Computed values

With r²SCAN shifted to the HSE06 gap, we obtain for tetragonal Ra2ZnF6 (space group I4/mmm, tetragonal) a photon energy at which the direct absorption coefficient reaches 1 μm⁻¹ of 7.68 eV, a computed absorption onset relative to the band gap of 0.61 eV, a photon energy at which the direct absorption coefficient reaches 10 μm⁻¹ of 8.32 eV, a direct optical absorption coefficient α at λ = 589 nm of 0.00 per μm and a limiting efficiency of a 0.5-micrometre-thick solar cell based on the direct absorption spectrum of 0.0 %. With r²SCAN shifted to the HSE06 gap with spin–orbit coupling, we obtain for BiGaCl4 (space group C2/c) a photon energy at which the direct absorption coefficient reaches 1 μm⁻¹ of 2.82 eV, a computed absorption onset relative to the band gap of 0.14 eV, a photon energy at which the direct absorption coefficient reaches 10 μm⁻¹ of 2.96 eV, a direct optical absorption coefficient α at λ = 589 nm of 0.00 per μm and a limiting efficiency of a 0.5-micrometre-thick solar cell based on the direct absorption spectrum of 6.4 %. With r²SCAN+rVV10 shifted to the HSE06 gap, we obtain for orthorhombic Bi5O7Br (space group Cmce, orthorhombic) a photon energy at which the direct absorption coefficient reaches 1 μm⁻¹ of 4.12 eV, a computed absorption onset relative to the band gap of 0.16 eV, a photon energy at which the direct absorption coefficient reaches 10 μm⁻¹ of 4.44 eV, a direct optical absorption coefficient α at λ = 589 nm of 0.00 per μm and a limiting efficiency of a 0.5-micrometre-thick solar cell based on the direct absorption spectrum of 0.0 %. With r²SCAN shifted to the HSE06 gap, we obtain for orthorhombic LiLaCd2O4 (space group Cmcm, orthorhombic) a photon energy at which the direct absorption coefficient reaches 1 μm⁻¹ of 3.52 eV, a computed absorption onset relative to the band gap of 0.44 eV, a photon energy at which the direct absorption coefficient reaches 10 μm⁻¹ of 4.15 eV, a direct optical absorption coefficient α at λ = 589 nm of 0.00 per μm and a limiting efficiency of a 0.5-micrometre-thick solar cell based on the direct absorption spectrum of 1.4 %.